DFT results

Au2LaY2Zn (space group I4mm, no. 107) by vdW-DF-C09 (remark: doubtful: it includes the strain energy of another functional's geometry) => ΔHf -0.63 eV per atom
K2Li2HfSe4 (space group C2/m) by GGA-PBEsol => ΔHf -1.31 eV per atom
PdPtRuW (space group Pmmm, no. 47) by TM => ΔHf -0.04 eV per atom
Ag2Nb5O16Ta (space group P1, no. 1) by r²SCAN => ΔHf -2.59 eV per atom
Hf2SiN (space group P63/mmc) by DFT-LDA => ΔHf -1.40 eV per atom
Be5CdTe6 (space group P31m, no. 157) by GGA-PBEsol => ΔHf -0.33 eV per atom
GaIn3P3Sb (space group Cm, no. 8) by HSE => ΔHf -0.27 eV per atom
GeO8Pb2Si (space group C2/m, no. 12) by HSE => ΔHf -1.32 eV per atom
CsSrBiBr6 (space group P312) by PBEsol+D3(BJ) (remark: doubtful: it includes the strain energy of another functional's geometry) => ΔHf -1.68 eV per atom
InSc8 (space group I4/mmm, no. 139) by GGA-PBEsol => ΔHf -0.10 eV per atom
ORb2Se2Zn2 (space group C2/m, no. 12) by r²SCAN+D4 (remark: doubtful: it includes the strain energy of another functional's geometry) => ΔHf -1.29 eV per atom
BHf2Se (space group R3m, no. 160) by r²SCAN => ΔHf -1.13 eV per atom